Simulation summary

orthorhombic KLi2Sb (Pmmn, No. 59), (100) face, film thickness 14.2 Å; TASK; ionization energy 3.69 eV
cubic RhAsTe (P213, No. 198), (001) face, film thickness 6.2 Å; DFT-r2SCAN; ionization energy 5.01 eV
Ga6Se5S, atomically thin sheet; EV93 (remark: doubtful); ionization energy 5.57 eV
cubic K2NaIrH6 (Fm-3m, No. 225), (110) face, film thickness 11.3 Å; HISS; ionization energy 5.46 eV
trigonal Ca2H3Br (P-3m1, No. 164), (10-10) face, film thickness 10.0 Å; HISS; ionization energy 4.05 eV
Mo3S2Se4, neutral Va_Se defect (site 1 of 4) in a sheet, 27 atoms/cell; EV93 (remark: doubtful); ionization energy 4.97 eV
orthorhombic Pb4SnS4Se (Imm2, No. 44), (010) face, film thickness 5.9 Å; DFT-r2SCAN; ionization energy 4.49 eV
rhombohedral KN3 (R-3m, No. 166), (11-20) face, film thickness 4.1 Å; DFT-PBEsol; ionization energy 5.29 eV
monoclinic Nb2Sn3S10 (C2/m, No. 12), atomically thin sheet, 1 ML; vdW-DF-cx; ionization energy 5.81 eV
alpha-cristobalite BeF2, (001) face, film thickness 5.0 Å; v2-sregTM; ionization energy 9.47 eV
AgTeI (C2/m), (010) surface, 4.2 Å film; HISS+SOC; ionization energy 5.87 eV
As2O3, neutral O vacancy (site 2 of 3) in a sheet, 20-atom cell; BLYP; ionization energy 4.95 eV
rhombohedral ZnPS3 (R-3, No. 148), atomically thin sheet, 1 ML; HSE06+D3; ionization energy 6.76 eV
monoclinic Na3ScF6 (P21/c, No. 14), (001) face, film thickness 12.2 Å; HISS; ionization energy 9.98 eV
trigonal InGaAlAs3 (P3m1, No. 156), (11-20) face, film thickness 8.2 Å; SCAN; ionization energy 5.30 eV
tetragonal GaAl2AsSb2 (I-4m2, No. 119), (100) face, film thickness 4.2 Å; DFT-r2SCAN; ionization energy 5.21 eV
rhombohedral CoRhF6 (R-3, No. 148), (11-20) face, film thickness 7.4 Å; HISS (remark: doubtful: this k-mesh is coarse for a metal); ionization energy 10.02 eV
monoclinic Ca2GaGeAs (P21/m, No. 11), (010) face, film thickness 8.3 Å; DFT-PBEsol; ionization energy 3.79 eV
trigonal Al4N3P (P3m1, No. 156), (11-20) face, film thickness 4.9 Å; DFT-r2SCAN; ionization energy 5.25 eV
Ga4NPAs2 (I-42m), (100) surface, 10.6 Å film; DFT-HSE06; ionization energy 4.93 eV
rhombohedral ordered In0.5Al0.5Se (R3m, No. 160), (11-20) face, film thickness 3.7 Å; DFT-PBEsol; ionization energy 5.63 eV
K2Pd2CoS4 (Fmmm), (110) surface, 10.5 Å film; HISS (remark: doubtful: this k-mesh is coarse for a metal); ionization energy 4.88 eV
Ba2HgPSb (P21/m), (100) surface, 7.6 Å film; DFT-HSE06; ionization energy 3.21 eV
ZnAlPS, film with its surfaces parallel to the (11-20) planes, film thickness ~13 Å, plane indexed on the ordered lattice, N replacing the outermost P atoms; optB86b-vdW; ionization energy 5.52 eV
monoclinic MgCdSSe (Cm, No. 8), (010) face, film thickness 4.2 Å; DFT (LDA); ionization energy 6.41 eV
tetragonal ordered Cd0.4Zn0.6Se (I-4m2, No. 119), (100) face, film thickness 8.2 Å; GAM; ionization energy 5.59 eV
CsZnBr3 (C2/m), (001) surface, 11.6 Å film; TPSS; ionization energy 6.46 eV
rhombohedral CdHgSeTe (R3m, No. 160), (11-20) face, film thickness 4.5 Å; HSEsol; ionization energy 5.90 eV
Cs2RhF4Cl2 (I4/mmm), (100) surface, 13.8 Å film; r2SCAN+D3(BJ)-ATM; ionization energy 6.64 eV
W2MoS4Te2, neutral S vacancy (site 4 of 4) in a sheet, 27-atom cell; DFT-HSE06 (remark: doubtful); ionization energy 4.66 eV
trigonal ScAg2InO4 (P-3m1, No. 164), (10-10) face, film thickness 14.0 Å; DFT-PBEsol; ionization energy 5.46 eV
anti-PbCl2-type Rb2Te, (010) face, film thickness 11.0 Å; DFT-HSE06; ionization energy 3.63 eV; vs observed: Rb2Te (phase not stated): ionisation energy 3.7 eV (photoemission threshold)